Q: What does RPBE give for the (110) surface of Pd2GaTe (Pmc21) (remark: on (110), next to Ga and Pd, at a higher saddle than the lowest, with the bond at 1.81 Å)?
A: The DFT-RPBE transition state energy for dissociative chemisorption of O<sub>2</sub> is 0.27 eV.

Q: What does RPBE give for the (010) face of AsCu<sub>8</sub> (No. 63) (remark: on the Cu side of (010), next to Cu, at a higher saddle than the lowest, with the bond at 1.66 Å)?
A: The DFT-RPBE transition state energy for dissociative chemisorption of O<sub>2</sub> is -0.316 eV.

Task: estimate the RPBE result for the (01-11) face of In<sub>3</sub>Pt<sub>2</sub> (No. 164) (remark: on (01−11), next to In and Pt, at a higher saddle than the lowest, with the bond at 1.80 Å).
Answer: DFT-RPBE transition state energy for dissociative chemisorption of O<sub>2</sub> 0.15 eV